First-principles data

Within DFT-r2SCAN, boron at a Σ5 coincidence-site-lattice symmetric tilt boundary in fcc Ir, (210) plane and [001] tilt axis (interstitial, 1.21 solute atoms per nm²) is found to have a nearest-neighbor B-Ir distance (shortest) of 2.09 angstrom, a Bader-analysis charge state of the boron solute (negative = electrons gained) of 0.35 e and a Δδn (normal expansion, relative to clean GB) of 0.07 angstrom.